With rev-vdW-DF2, we obtain for the band of the symmetric C-H stretch of CH3 bonded to O (one mode per cell) at the reacting site after the step O-H* + Hf(MeCp)2Me(OMe) → O-Hf(MeCp)Me(OMe)* + MeCpH on α-cristobalite SiO₂(101) surface with 4.9 single silanol groups per nm² (1.6 nm² cell) (remark: the product may have lower forms) an average length of the stretching bonds of 1.104 Å.